Simulation summary

Q: What does GGA-PBEsol give for the (100) surface of CoNi2 [C2/c] (8.0 Å film)?
A: The density of states within about 0.2 eV of the Fermi level is 1.276 states/eV per atom, the spin polarisation near the Fermi level is -74.94 % and the largest spin moment on one atom is 1.825 μB.

Task: estimate the r2SCAN+SOC result for the (010) face of Sn2Ta [Fddd] (t_film = 7.3 Å).
Answer: calculated band gap 0.00 eV

Task: estimate the GGA-PBEsol result for the (010) surface of Nb11Mo [Cmmm] (20.8 Å film).
Answer: work function 4.61 eV

Task: estimate the EAM (force field) result for the (001) face of Cu4Ag [C2/m] (t_film = 8.2 Å).
Answer: surface energy 1.54 J/m²